First-principles data

| crystal | symmetry | case | method | remark | work function [eV] |
|---|---|---|---|---|---|
| trigonal magnesium yttrium nickel silicide (MgYNi<sub>2</sub>Si<sub>2</sub>) | #164 | (10-10) surface plane, 7.0 Å thick | PBEsol | - | 4.72 |
| tetragonal gadolinium cobalt aluminum germanide (Gd<sub>2</sub>CoAl<sub>4</sub>Ge<sub>2</sub>) | #139 | (001) surface plane, 9.7 Å thick | PBEsol | - | 2.63 |
| intermetallic Ta<sub>2</sub>Rh<sub>2</sub>In | - | (001)-oriented film, ≈8-Å-thick layer with the outermost Ta substituted by Nb, indices in the ordered crystal's lattice basis | PBEsol+SOC | - | 4.34 |
| BaNi3 | R-3m | (11-20) surface, 8.1 Å film | r2SCAN | doubtful: the cells may be in different spin or electronic states, so their differences needn't come from the stated change | 2.96 |
| orthorhombic Hf<sub>2</sub>ZrCN<sub>2</sub> | #71 | (100) surface plane, 9.7 Å thick | HSE06 | - | 2.79 |
| monoclinic Y<sub>3</sub>GeTe<sub>2</sub> | #12 | (010) surface plane, 19.0 Å thick | vdW-DF3-opt1 | - | 3.63 |
| hafnium titanium antimonide (HfTi<sub>2</sub>Sb) | - | (001)-oriented film, ≈8-Å-thick layer with the outermost Ti substituted by Ta, indices in the ordered crystal's lattice basis | HSE06 | - | 4.36 |
| intermetallic TiRh<sub>2</sub> | - | (010)-oriented film, thickness ≈ 8 Å, Ir substituted for the outermost Rh | HISS | - | 4.57 |
| Co2Al3 | I4/mmm | (001) surface, 14.1 Å film | r2SCAN | - | 3.55 |
| YbSn3 | Pm-3m | (111) surface, 10.7 Å film | PBEsol | - | 3.87 |
| InAl2C | P63/mmc | (10-10) surface, 10.8 Å film | HISS | - | 3.78 |
| tetragonal calcium cobalt silicide (CaCoSi) | #129 | (100) surface plane, 9.7 Å thick | r2SCAN | - | 3.33 |
| Y2ScAg | P4/mmm | (110) surface, 7.4 Å film | r2SCAN | - | 3.01 |
| tetragonal intermetallic Y<sub>3</sub>CuZn<sub>2</sub> | #123 | (101) surface plane, 9.9 Å thick | r2SCAN | - | 3.37 |
| trigonal intermetallic Sc<sub>2</sub>Pt<sub>3</sub>Sn | #164 | (10-10) surface plane, 11.9 Å thick | HSE06 | - | 4.03 |
| trigonal calcium lanthanum telluride (CaLa<sub>2</sub>Te<sub>3</sub>) | #164 | (10-10) surface plane, 3.9 Å thick | LDA | - | 4.03 |
| ScTe | P4/nmm | (110) surface, 14.1 Å film | r2SCAN | - | 3.47 |
| tetragonal cobalt silicide (Co<sub>3</sub>Si) | #139 | (100) surface plane, 3.5 Å thick | HSE06 | - | 4.12 |
| cubic intermetallic SrTl | #221 | (110) surface plane, 11.4 Å thick | r2SCAN+D3(BJ) | - | 2.88 |
| VMo2 | P21/m | (010) surface, 10.9 Å film | PBEsol | - | 4.65 |
| MgAg2Cu | Fm-3m | (110) surface, 4.4 Å film | SOGGA | doubtful: the k-mesh, or the interpolation on it, may be too coarse | 4.14 |
| Cs2NbCl4I2 | I4/mmm | (100) surface, 3.9 Å film | optB88-vdW | doubtful | 4.27 |
| cubic intermetallic HgTl | #221 | (110) surface plane, 8.0 Å thick | optB86b-vdW | - | 3.99 |
| tetragonal intermetallic FeCo<sub>4</sub> | #87 | (110) surface plane, 13.2 Å thick | PBEsol | - | 4.51 |